Simulation summary

According to r2SCAN+SOC, a neutral Hf-on-Rh antisite defect (HfRh) in ScHfIrRh (space group F-43m, no. 216) (32-atom supercell, elemental reference states) (remark: doubtful: it includes the strain energy of another functional's geometry) has a defect formation enthalpy ΔHf of 3.1 eV.